- W(110) (clean) vs. a-HfO2 (6.7 OH nm⁻²), initial uptake of tetrakis(dimethylamido)hafnium after the inhibitor (diethylamino)trimethylsilane (100 Pa; a full layer wherever it stays), p_precursor = 10 Pa: transition-state theory on rev-vdW-DF2//r²SCAN+rVV10 (no better than guessing on published processes) (remark: this method missed its lab check on sticking probabilities; first steps on ideal surfaces, not a film's selectivity; one patch of a glass that a learned potential made; this approach missed its lab check on selectivity; uptake on W(110) may be too high) decadic logarithm of the uptake rate ratio r(W(110))/r(HfO2) at 150 °C -19.3, decadic logarithm of the uptake rate ratio r(W(110))/r(HfO2) at 250 °C -17.7, decadic logarithm of the uptake rate ratio r(W(110))/r(HfO2) at 350 °C -16.4